First-principles data

1. ordered Na0.75Li0.25N3 (C2/m): PET-MAD-S 1.6 (machine-learned potential) bulk modulus K 27 GPa
2. AlVO4 (F-43m): GGA-PBEsol bulk modulus K 99 GPa
3. SrAuZn2Sn (I4mm): HSE bulk modulus K 60 GPa
4. ordered SrS0.25Se0.75 (P2/c): GGA-PBEsol bulk modulus K 47 GPa
5. CoMg4Zn4 (P-6): PET-OMat-S (machine-learned potential) bulk modulus K 50 GPa
6. ordered Ta0.5Nb0.5Au (Cmm2): PET-OMat-S (machine-learned potential) bulk modulus K 157 GPa
7. YCuZn (P-62m): PET-MAD-S 1.6 (machine-learned potential) bulk modulus K 75 GPa
8. LaYSc6 (P-6m2): PET-OMat-S (machine-learned potential) bulk modulus K 43 GPa
9. Y3RhNi (P21/m): PET-OMat-S (machine-learned potential) bulk modulus K 69 GPa
10. Nb8RuAl3C4 (Imm2): PET-OMat-S (machine-learned potential) bulk modulus K 177 GPa
11. BeZn3S4 (P-43m): PET-MAD-S 1.6 (machine-learned potential) bulk modulus K 79 GPa
12. ScPtZn (P-62m): GGA-PBEsol bulk modulus K 129 GPa